Simulation summary

- scission by HF(aq) with H3PO4(aq) of the Si–N bond in the Si(NH2)3-NHSiH3 cluster model of SiN_x, 3 extra explicit H2O, [preassociated etchant] = 1 M, associative mechanism: LC-ωPBE-D3(BJ)/SMD//B3LYP-D4 (remark: this method missed its lab check) Gibbs free energy of association of the separated reactants into the reactant complex at 25 °C -21.0 kJ/mol, relative free energy ΔG of the adduct IM1 at 25 °C (separated reactants taken as zero) -85.6 kJ/mol, G_rel of intermediate 2 (adduct, 25 °C, reference: reactants at infinite separation) -80.7 kJ/mol, free energy of the Si–O bond-forming transition state TS3 relative to the isolated reactants at 25 °C -57.5 kJ/mol, free energy of adduct intermediate IM3 with respect to the isolated reactants at 25 °C -101.4 kJ/mol, ΔG of adduct intermediate IM4 with respect to the separate reactants at 25 °C -134.6 kJ/mol
- CF3(ads) on Ir(211): optB88-vdW//rev-vdW-DF2 (remark: the same calculation in rev-vdW-DF2 missed its lab check) ΔE_form with HF, CH4 and H2 gases as the energy reference 1.63 eV
- clean GaAs (110), reaction In (adatom) + Ga (top layer) → In (top layer) + Ga (adatom) (an adatom's exchange into the top layer), A = 1.35 nm² per surface cell: r2SCAN+rVV10 (remark: not checked against measurements) reaction energy 0.48 eV
- the gas-phase dissociative ionization e⁻ + InCl2(NMe2) → InCl(NMe2) + Cl⁺ + 2 e⁻: ωB97M-V//ωB97X-D3(BJ) (remark: not checked against measurements) thermodynamic energy threshold E_thr at 0 K 16.72 eV
- a-InGaZnO4 (cooling rate 270 K/ps), Zn atom (bonded to 4 O; 3.92 Å from the defect) at an O vacancy holding one H (charge +1; as H on metal; the missing O was bonded to 1 In, 1 Ga and 2 Zn; nearest metals Ga at 1.9 Å, Zn at 2.4 Å, Zn at 2.5 Å, In at 2.8 Å and Ga at 3.3 Å): r²SCAN (remark: not checked against measurements; a learned potential made the glass; without the cell's charged background, about 0.2 eV higher per unit of positive charge; with the core hole its sign may differ) Zn 1s BE shift (initial state only) vs. mean Zn BE of the defect-free film -0.11 eV, initial-state ΔBE(Zn 1s) vs. the same atom without the defect 0.11 eV
- gas-phase reaction HfCpCl3 + Si(OH)2(OSiH3)2 → Hf(OSi(OH)(OSiH3)2)Cl3 + CpH, second reactant: a molecular model of a geminal silanol; surface modeled: silica: transition-state theory with Eckart tunneling on ωB97M-V//ωB97X-D3(BJ) (remark: not checked against measurements; another of the model's groups binds in the highest saddle, which may lie too low; part of the path wasn't followed, so the barrier may be higher) log10 of the per-collision reaction probability at 100 °C in the high-pressure limit -14.0, log10 of the per-collision reaction probability at 200 °C in the high-pressure limit -12.9, log10 of the per-collision reaction probability at 300 °C in the high-pressure limit -12.2, log10 of the per-collision reaction probability at 400 °C in the high-pressure limit -11.6
- acidic hydrolysis of Si(OH)3-F with H3O⁺ in aqueous solution (Si–F bond scission), 1 M etchant, 3 more waters treated explicitly, associative channel: ωB97M-V/SMD//B3LYP-D4 (remark: this method missed its lab check; probably too high, as the hydronium must stay beside the bond) ΔE_elec of the reactant complex vs. separated reactants -43.1 kJ/mol, ΔE_elec of TS1 (Si-O formation) vs. separated reactants -17.3 kJ/mol, electronic energy of INT (adduct) relative to infinitely separated reactants -21.8 kJ/mol, ΔE‡_elec (separated reactants → TS2, Si–F bond rupture, 2 × H transfer) 40.5 kJ/mol, product complex (PC) electronic energy relative to infinitely separated reactants -2.7 kJ/mol
- PtSi (platinum silicide) (Pnma), free-standing [100] NW (diameter 0.45 nm), 6-atom Pt3Si3 repeat unit: r²SCAN (remark: partly reconstructed from the ideal cut) smearing-broadened DOS(EF) for an in-gap Fermi level 0.0005 states/(eV atom)
- aqueous oxidation of the Si-Si bond of Si(SiH3)(SnH3)(OH)-SiH3 (a cluster model of SiGeSn) by peracetic acid, extra explicit H2O: 3, etchant: 1 mol/L, reaction type: multistep oxidation: ωB97M-V/C-PCM//B3LYP-D4 (remark: this method missed its lab check) Gibbs free energy of association of the separated reactants into the reactant complex at 25 °C 31.9 kJ/mol, ΔG(separated reactants → TS1) for Si-O formation with 2 H transfers at 25 °C 76.1 kJ/mol, relative Gibbs energy of the intermediate adduct (25 °C, separated reactants taken as zero) 69.0 kJ/mol, relative free energy ΔG of transition state 2 (2 H transfers accompanying Si–O formation and rupture of Si–Si and O–O) at 25 °C with the separated reactants taken as zero 93.8 kJ/mol, relative free energy of the product complex (PC) at 25 °C, with the sum of the isolated reactants set to zero -500.6 kJ/mol
- isolated Br⁰–Rb⁰ atom pair, lowest-lying state found, measured from the free-atom dissociation limit: scalar-relativistic ωB97M-V (remark: not checked against measurements) E_int at R = 0.3 Å 8285.9 eV, E_int at R = 0.35 Å 5609.3 eV, E_int at R = 0.4 Å 3889.2 eV, E_int at R = 0.45 Å 2787.2 eV, E_int at R = 0.5 Å 2072.4 eV, E_int at R = 0.6 Å 1139.5 eV
- clean Cu(111), reaction SiH3(NiPr2) → C6H16NSi* + H* (by C-H scission; SiH3(NiPr2) = (diisopropylamino)silane) at a full inhibitor layer of aniline (bound by aniline → C6H6N* + ½ H2; 5.4 per nm²), A = 1.48 nm² per cell: rev-vdW-DF2//r2SCAN+rVV10 (remark: not checked against measurements; a surface atom is drawn up, over an unknown barrier; from a constrained structure, not a true saddle) ETS relative to the separated reactants 2.91 eV, activation barrier relative to the adsorbed state 3.31 eV, ΔE‡ shift of the TS level by the inhibitor (inhibited − uninhibited, best site on each) 2.57 eV
- interstitial hydrogen in amorphous gallium zinc oxide (Ga:Zn = 1:5), sample #3, 150 atoms: HSE06 + transition-state theory with r2SCAN prefactors (remark: a learned potential made the glass; the activation energy is too high, to judge by measurements) log10 defect diffusivity (cm²/s), 100 °C, EF at conduction band minimum, trapping at q = -1 -14.5, log10 defect diffusivity (cm²/s), 200 °C, EF at conduction band minimum, trapping at q = -1 -11.7, log10 defect diffusivity (cm²/s), 300 °C, EF at conduction band minimum, trapping at q = -1 -10.0, log10 defect diffusivity (cm²/s), 400 °C, EF at conduction band minimum, trapping at q = -1 -8.8
- amorphous oxide with a metal composition of In:Ga:Zn = 1:1:2, Ga atom (bonded to 4 O; 3.16 Å from the defect) at an O vacancy (charge +2; the missing O was bonded to 2 Ga and 1 Zn; nearest metals Ga at 2.1 Å, Zn at 2.4 Å, Zn at 3.1 Å, Ga at 3.2 Å and Zn at 3.5 Å): LAK on r2SCAN geometries (remark: such values missed their lab check; a learned potential made the glass; the sign means little, as η is near 1) ⁷¹Ga C_Q 19.5 MHz
- α-beryllium oxide, lithium interstitial (Li_i): DD-RSH-CAM (remark: a lower state may be missing; this method missed its lab check on levels) zero-phonon line (ZPL) for hole capture at q = 0 10.04 eV, Franck-Condon shift dFC for capture of a hole by a center of charge 0 3.07 eV, average vibrational quantum for hole capture by a center of charge 0 96 meV, lower bound on the Huang–Rhys factor S for hole capture in charge state 0 31.9, classical NMP hole-capture barrier (initial charge state 0) 3.97 eV, luminescence peak if a centre of charge 0 captures a hole radiatively 6.98 eV
- perovskite SrTiO3 with 1 Ga and 1 Nb both substituting for Ti per 8 formula units, lowest-energy configuration found, zero stress, space group P1, pseudocubic axes with a ≤ b ≤ c: LDA (remark: not checked against measurements) unit-cell dimension a 3.854 angstrom, b 3.854 angstrom, length of lattice vector c 3.889 angstrom, V_cell/Z 57.76 Å^3, mean bridging-anion bond angle between neighbouring octahedra 170.6 deg
- gaseous GeHCl2, name: dichlorogermyl radical: ωB97M-V//ωB97X-D3(BJ) germanium 4p content of the orbital vacated by vertical electron removal 39 %, chlorine 3p content of the orbital vacated by vertical electron removal 30 %, germanium 4s content of the orbital vacated by vertical electron removal 18 %, hydrogen 1s content of the orbital vacated by vertical electron removal 9 %, hole-orbital weight outside the occupied free-atom shells (vertical ionization) 4 %, hole-orbital RMS radius (vertical ionisation) 1.9 angstrom